We ran DFT (r2SCAN) on CrB-type NiB and found that its density of states within about 0.4 eV of the Fermi energy is 0.289 states/eV per atom.
When Li₂CuVS₄ (space group #111) is calculated with PET-OMAD-S (machine-learned potential), the V/N is 23 Å3/atom.
When substitutional Bi on the Si site (Bi(Si)) in CrSiTe₃ (space group #148) (1 in every 6 substituted) is calculated with PBE+D3(BJ) (remark: doubtful: the moment doesn't fit the electron count, so bands are partly filled on this k-mesh), the net spin magnetic moment per cell is 17.88 Bohr magnetons and the maximum site-projected spin moment is 2.845 Bohr magnetons.
We ran DFT (PBEsol) on ordered Zr₀.₅Hf₁.₅AlN (space group #156) and found that its length of lattice vector a is 3.178 angstrom and its lattice parameter c is 14.23 angstrom.
We ran PBE0@PBE on substitutional As on the N site (As(N)) (site 3 of 6) in InGa₄YN₆ (space group #156) (1 in every 18 substituted) and found that its calculated maximum bandgap in the neighbourhood of the Fermi energy is 2.503 eV and its calculated E_gap (HOMO-LUMO) is 2.503 eV.
We ran DFT (PBEsol) on ordered AlAs₀.₂₅P₀.₇₅ (space group #215) and found that its harmonic average of the effective mass of holes over crystal directions is 0.324 mₑ, its shear modulus (VRH average) is 44.17 GPa, its VRH-averaged elastic modulus E is 112.6 GPa, its highest Gamma-point phonon wavenumber of the calculated cell is 423.1 1/cm, its ΔE_mix vs. F4̄3m AlAs and F4̄3m AlP is 5.261 meV atom⁻¹ and its VRH Poisson's ratio is 0.274.
We ran MACE-MPA-0 (machine-learned potential) on the (010) Y₂HfSiO₇ surface (space group #8) (13.8 Å thick) and found that its specific surface energy is 1.2 J/m^2.
We ran DFT (PBEsol) on B₃N₂P (space group #156) and found that its single-crystal elastic constant C33 is 668.8 GPa, its single-crystal elastic constant C44 is 179.9 GPa, its VRH Poisson's ratio is 0.201, its Vickers hardness H_V from an empirical formula is 28.60 GPa, its speed of sound (longitudinal, polycrystalline) is 12.36 km s⁻¹ and its v_t (polycrystal) is 7.564 km s⁻¹.
When the (112̄0) CuGaPCl surface (space group #160) (3.9 Å thick) is calculated with RPBE, the electron affinity χ is 3.3 eV.
When the (001) MnMoO₄ surface (space group #13) (4.7 Å thick) is calculated with DFT (PBE) (remark: not the ground state; doubtful: it includes the strain energy of another functional's geometry), the specific surface energy is 0.6 J/m^2.
We ran DFT (PBEsol) on Cd3ZnTe2Se2 (space group Amm2) and found that its harmonic average of the effective mass of holes over crystal directions is 0.124 mₑ and its ΔE_mix vs. Amm2 Cd₃ZnTe₄ and Amm2 Cd₃ZnSe₄ is 16.21 meV atom⁻¹.
As measured, In0.5Al0.5P (alloy, F-43m) has a smallest direct gap of 2.61 eV (film, 6e+17 carriers per cm³, p-type cladding layer in laser structure, photoreflectance). We ran DFT (PBE) on substitutional Ge on the Al site (Ge(Al)) in ordered In₀.₅Al₀.₅P (space group #115) (1 in every 8 substituted) and found that its calculated maximum bandgap in the neighbourhood of the Fermi energy is 1.054 eV and its calculated E_gap (HOMO-LUMO) is 0.000 eV.